First-principles data

## pseudocubic Si3P4 [#215], silicon vacancy, in the growth that favours it most
r2SCAN with HSE06 band edges results
remark: further charges may be stable
formation energy with Fermi level in mid gap: 1.56 eV

## B1 ScSe, isolated Al solute atom
r²SCAN results
remark: it replaces Se; with a chemical potential of -3.57 eV for the replaced atom
heat of solution from its element: -0.63 eV

## Sr2GeO4 [#70], hydrogen interstitial
DD-RSH-CAM results
transition level above valence band (+1/-1): 5.69 eV
transition level below conduction band (+1/-1): 1.62 eV

## CsNaTiO3 [#63], hydrogen interstitial
HSE results
transition level above valence band (+1/-1): 4.19 eV
transition level below conduction band (+1/-1): 0.97 eV

## normal spinel MgIn2S4, sulfur vacancy, in the growth that favours it most
r2SCAN with HSE06 band edges results
remark: further charges may be stable
formation energy with Fermi level in mid gap: 0.88 eV

## ordered CuIn0.5Ga0.5S2 [#82], copper vacancy diffusion, ion charge: 1, path: the easiest
HSE06 on a learned potential's paths results
migration barrier: 1.04 eV

## Ca2V2O7 [#12], chlorine on the oxygen site, site 2c at 0 0 0.5
r2SCAN with HSE06 band edges results
remark: further charges may be stable
unpaired electrons (charge +1): 0.00
unpaired electrons (charge 0): 1

## BaSr2AlO4F [#140], nitrogen on the oxygen site
HSE results
transition level above valence band (+3/+2): 0.13 eV
transition level below conduction band (+3/+2): 5.99 eV
transition level above valence band (+2/+1): 1.20 eV
transition level below conduction band (+2/+1): 4.92 eV
transition level above valence band (+1/0): 1.44 eV
transition level below conduction band (+1/0): 4.67 eV

## WxTe1−xS2 (x = 0.641) [#160], randomly substituted solid solution
r2SCAN+rVV10 results
remark: The cell didn't keep the structure that is given, since its atoms moved up to 0.9 Å from their sites, so its values are those of a distorted form
mean lengths of the given structures bonds (W–S): 2.43 Å
mean lengths of the given structures bonds (Te–S): 2.78 Å

## ZrCuSiAs-type LaZnAsO(102) surface, ZnO-terminated, with As beneath, from the bulk band edges
r²SCAN results
electron affinity: 3.04 eV

## CuInHfS4 [#74], tin on the indium site
HSE results
remark: further charges may be stable
transition level above valence band (+1/-1): 1.25 eV
transition level below conduction band (+1/-1): 0.04 eV

## Zn2SiO4 [Pbca], (010) surface, ending in O over Zn, from the bulk band edges
r²SCAN results
electron affinity: 4.67 eV